transition-state theory on PBEsol with r2SCAN+rVV10's prefactor predicts that one adsorbed cobalt atom at a step with a triangular microfacet (B type) on the (111) surface of gold (remark: the same calculation in r2SCAN+rVV10 missed its lab check on barriers; the prefactor is assumed, and may be tenfold off) has an exchange rate per path for step descent at 25 °C of 3.3e+10 s⁻¹ and an exchange rate per path for step descent at 100 °C of 7.2e+10 s⁻¹.

transition-state theory on RPBE with PBEsol's prefactor predicts that a single Rh atom adsorbed at a close-packed step of Nb(110) (remark: the same calculation in r2SCAN+rVV10 missed its lab check on barriers; the slab's magnetism may be an artefact; the prefactor is assumed, and may be tenfold off) has an exchange rate per path for step descent at 25 °C of 13 s⁻¹, an exchange rate per path for step descent at 100 °C of 2100 s⁻¹, an exchange rate per path for step descent at 250 °C of 740000 s⁻¹ and an exchange rate per path for step descent at 400 °C of 1.9e+07 s⁻¹.